Computed values

BaAg₂SnSe₂STe (space group P1) | SevenNet-l3i5+D3(BJ) (machine-learned potential) | energy of mixing from BaAg2SnSe3Te and BaAg2SnS3Te in the P1 structure 1.748 meV/atom
BaAg₂SnSeS₂Te (space group P1) | mBEEF (remark: doubtful: it includes the strain energy of another functional's geometry) | energy of mixing from BaAg2SnSe3Te and BaAg2SnS3Te in the P1 structure 2.533 meV/atom